{"compound": "w-aluminium nitride", "system": "Zr_Al-V_Al pair, charge -1, spin 1/2, about C1 symmetry, nucleus: N with 4 Al at 1.89 to 1.90 Å, 2.89 Å from the atom with the most spin, the lower in isotropic coupling's size of 2 such", "method": "DD-PBE0 on HSE06 geometries", "isotropic ¹⁴N hyperfine coupling a [MHz]": 4.10, "axial ¹⁴N hyperfine coupling b (A∥ = a + 2b) [MHz]": 1.99, "quadrupole coupling eQVzz/h of ¹⁴N [MHz]": -0.04, "net spin on the atom (in its Voronoi cell) [electrons]": 0.034}
{"compound": "beta-trisilicon tetranitride", "system": "Al_Si-Mg_Si pair, charge 0, spin 1/2, about C1 symmetry, nucleus: N with 2 Si at 1.63 to 1.66 Å and 1 Mg at 1.92 Å, 3.07 Å from the atom with the most spin", "method": "DD-PBE0 on HSE06 geometries", "isotropic ¹⁴N hyperfine coupling a [MHz]": 2.62, "axial ¹⁴N hyperfine coupling b (A∥ = a + 2b) [MHz]": 1.68, "quadrupole coupling eQVzz/h of ¹⁴N [MHz]": 1.38, "net spin on the atom (in its Voronoi cell) [electrons]": 0.030}
{"compound": "alpha-gallium mononitride", "system": "Mn_Ga-V_N pair, charge 0, spin 5/2, about Cs symmetry, nucleus: N with 4 Ga at 1.94 to 1.97 Å, 3.16 Å from the atom with the most spin", "method": "HSE", "isotropic ¹⁴N hyperfine coupling a [MHz]": 1.60, "axial ¹⁴N hyperfine coupling b (A∥ = a + 2b) [MHz]": 0.35, "quadrupole coupling eQVzz/h of ¹⁴N [MHz]": 0.75, "field-gradient asymmetry η": 0.06, "net spin on the atom (in its Voronoi cell) [electrons]": 0.026, "net s spin on the atom (in its PAW sphere) [electrons]": 0.003}
{"compound": "c-boron nitride", "system": "Cr_B defect, charge 0, spin 3/2, about C2v symmetry, nucleus: N with 4 B at 1.53 to 1.57 Å, 3.99 Å from the atom with the most spin, mean of 2 alike", "method": "DD-PBE0 on HSE06 geometries", "isotropic ¹⁴N hyperfine coupling a [MHz]": 2.00, "axial ¹⁴N hyperfine coupling b (A∥ = a + 2b) [MHz]": 0.26, "quadrupole coupling eQVzz/h of ¹⁴N [MHz]": -0.58, "net spin on the atom (in its Voronoi cell) [electrons]": 0.010}